First-principles data

CaSnS2F in P4/nmm
functional: r2SCAN+rVV10
DOS at E$_F$ with SOC: 0.13 per eV per atom